Calculated properties

cubic Sc-Ti-Ir compound ScTiIr$_4$ (F$\bar{4}$3m) / PBEsol / mean atomic volume 16.0 Å^3/atom